Calculated properties

When a (103)-oriented tetragonal magnesium beryllium tin arsenide MgBeSn2As4 surface (No. 82) is calculated with r²SCAN+rVV10 (remark: may be polar), the surface energy per unit area is 0.90 J m-2.

When a (001) slab of monoclinic Mo5Cr11 intermetallic (No. 6) is calculated with r²SCAN+rVV10, the surface energy per unit area is 2.89 J m-2.